RPBE//r²SCAN+rVV10 gives the ligand transfer F* + BCl3 → Cl* + BFCl2, which hands Cl to a top Mg atom (originally bonded to 5 F) on MgF2(110) (A = 1.58 nm² per surface cell) (remark: not checked against measurements) a relative energy of the most stable bound configuration found, referenced to the separated reactants of 0.03 eV.